First-principles data

Task: estimate the r2SCAN result for the Pd-Ni-Au-In compound PdNi$_{2}$AuIn$_{6}$ (Pm, #6).
Answer: average of the 11 shortest interatomic distances from the Au site 2.915 Å